Calculated properties

crystal	case	theory	remark	quadrupole coupling C_Q of ⁶⁷Zn [MHz]
amorphous InGaZnO₄ (a-InGaZnO₄)	Zn atom (bonded to 3 O; to 4 O without the defect; 1.70 Å from the defect) at an O vacancy holding one H (charge -1; as H on metal; the missing O was bonded to 3 In and 1 Zn; nearest metals Zn at 1.5 Å, Zn at 1.7 Å, Zn at 1.8 Å, Zn at 2.4 Å and Zn at 3.2 Å)	HSE06 on r2SCAN geometries	such values missed their lab check; a learned potential made the glass; metals trap two of the electrons, and in HSE06 such forms are almost never as stable as charge +1; includes a lasting rearrangement of the glass	16.8